{"compound": "I41md NbAs(101) on Imma Zn2SnO4(010) [spinel (110)]", "method": "r2SCAN+rVV10 with HSE06 band edges", "remark": "this method failed a lab check: a barrier's change between two metals on one substrate", "Schottky barrier Φn [eV]": 0.10, "Schottky barrier Φp [eV]": 2.72}
{"compound": "Pa-3 CuS2(100) on Cmcm AgCuS(010)", "method": "r2SCAN+rVV10 with HSE06 band edges", "remark": "this method failed a lab check: a barrier's change between two metals on one substrate", "Schottky barrier Φn [eV]": 0.67, "Schottky barrier Φp [eV]": 0.45}
{"compound": "NbGa3/ZnSe(110) stack", "method": "r2SCAN with HSE06 band edges", "remark": "this method failed its lab check", "Schottky barrier Φn [eV]": 0.99, "Schottky barrier Φp [eV]": 1.30}
{"compound": "Im-3m Cr(111) on Fm-3m Mg2Sn(111)", "method": "r2SCAN+rVV10 with HSE06 band edges", "remark": "this method failed a lab check: a barrier's change between two metals on one substrate", "Schottky barrier Φn [eV]": 0.01, "Schottky barrier Φp [eV]": 0.03}
{"compound": "WSi2/Ge(111) stack", "method": "r2SCAN with HSE06 band edges", "Schottky barrier Φn [eV]": 0.74, "Schottky barrier Φp [eV]": -0.08}
{"compound": "V2AlC(0001)/SnO2(101) Schottky contact", "method": "r2SCAN+rVV10 with HSE06 band edges", "remark": "this method failed a lab check: a barrier's change between two metals on one substrate", "Schottky barrier Φn [eV]": -0.19, "Schottky barrier Φp [eV]": 3.04}
{"compound": "Zr2Pd/Si(110) stack", "method": "r2SCAN with HSE06 band edges", "remark": "this method failed its lab check", "Schottky barrier Φn [eV]": 0.39, "Schottky barrier Φp [eV]": 0.72}
{"compound": "Ta(110)/NiFe2O4(100) [spinel (110)] Schottky contact", "method": "r2SCAN+rVV10 with HSE06 band edges", "remark": "this method failed a lab check: a barrier's change between two metals on one substrate", "Schottky barrier Φn [eV]": 0.92, "Schottky barrier Φp [eV]": 1.60}
{"compound": "NiSi/Si(100) stack, with La segregation", "method": "r2SCAN with HSE06 band edges", "remark": "this method failed its lab check", "Schottky barrier Φn [eV]": 0.31, "Schottky barrier Φp [eV]": 0.81}
{"compound": "ZrB2(11-20)/Ag2BaGeS4(100) Schottky contact", "method": "r2SCAN+rVV10 with HSE06 band edges", "remark": "this method failed a lab check: a barrier's change between two metals on one substrate", "Schottky barrier Φn [eV]": 1.07, "Schottky barrier Φp [eV]": 0.56}
{"compound": "IrO2(101)/TiO2(101) [P4_2/mnm] Schottky contact", "method": "r2SCAN+rVV10 with HSE06 band edges", "remark": "this method failed a lab check: a barrier's change between two metals on one substrate", "Schottky barrier Φn [eV]": 1.48, "Schottky barrier Φp [eV]": 1.89}
{"compound": "YAs/AlN(000-1) stack", "method": "r2SCAN with HSE06 band edges", "remark": "this method failed its lab check", "Schottky barrier Φn [eV]": 2.30, "Schottky barrier Φp [eV]": 3.30}
{"compound": "amorphous Tb0.6P0.4O1.9 on Ge7Sn", "method": "r2SCAN with hybrid band edges", "remark": "a learned potential made the glass; this method failed its lab check; 4f levels left out", "conduction band offset (insulator relative to the semiconductor) [eV]": 3.927, "valence band offset (hole barrier) [eV]": 3.334}
{"compound": "Ho(10-10)/ZnSnF6(01-12) Schottky contact", "method": "r2SCAN+rVV10 with HSE06 band edges", "remark": "this method failed a lab check: a barrier's change between two metals on one substrate; 4f levels left out", "Schottky barrier Φn [eV]": 0.76, "Schottky barrier Φp [eV]": 5.57}
{"compound": "Ru7B3(11-20)/InBr(110) Schottky contact", "method": "r2SCAN+rVV10 with HSE06 band edges", "remark": "this method failed a lab check: a barrier's change between two metals on one substrate", "Schottky barrier Φn [eV]": 1.06, "Schottky barrier Φp [eV]": 0.25}
{"compound": "monolayer MoSSe (Se side down) on Td-MoTe2", "method": "r2SCAN+rVV10 with HSE06 band edges", "remark": "this method failed a lab check: a barrier's change between two contacts, against spectra", "Schottky barrier Φn [eV]": 1.064, "Schottky barrier Φp [eV]": 0.883}
{"compound": "R-3m Ti5Al2C3(0001) on F-43m AlSb(110)", "method": "r2SCAN+rVV10 with HSE06 band edges", "remark": "this method failed a lab check: a barrier's change between two metals on one substrate", "Schottky barrier Φn [eV]": 0.82, "Schottky barrier Φp [eV]": 0.74}
{"compound": "Y/Cd2SeTe(110) stack", "method": "r2SCAN with HSE06 band edges", "remark": "this method failed a lab check: a barrier's change between two contacts on one III–V crystal; this method failed a lab check: a barrier's change between two nitrides or other such compounds on Si or Ge", "Schottky barrier Φn [eV]": -0.40, "Schottky barrier Φp [eV]": 1.49}
{"compound": "monolayer MoSSe (S side down) on Y(0001)", "method": "r2SCAN+rVV10 with HSE06 band edges", "remark": "this method failed a lab check: a barrier's change between two contacts, against spectra", "Schottky barrier Φn [eV]": 0.522, "Schottky barrier Φp [eV]": 1.425}
{"compound": "Ti2InN(0001)/SrMg2Bi2(0001) Schottky contact", "method": "r2SCAN+rVV10 with HSE06 band edges", "remark": "this method failed a lab check: a barrier's change between two metals on one substrate", "Schottky barrier Φn [eV]": -0.13}
{"compound": "Mo3S4 on β-Ga2O3(001)", "method": "r2SCAN with HSE06 band edges", "remark": "this method failed its lab check", "Schottky barrier Φn [eV]": 0.30, "Schottky barrier Φp [eV]": 3.89}
{"compound": "TaSi2/Si(111) stack, with In segregation", "method": "r2SCAN with HSE06 band edges", "remark": "this method failed its lab check", "Schottky barrier Φn [eV]": 0.53, "Schottky barrier Φp [eV]": 0.59}
{"compound": "TiAl(101) on a spinel-type ZnGa2O4(001) substrate", "method": "r2SCAN+rVV10 with HSE06 band edges", "Schottky barrier Φn [eV]": 0.43}
{"compound": "Ti0.9Al0.1O1.95 on top of Ge", "method": "r2SCAN with hybrid band edges", "remark": "a learned potential made the glass; this method failed its lab check", "conduction band offset (insulator relative to the semiconductor) [eV]": 1.096, "valence band offset (hole barrier) [eV]": 3.04}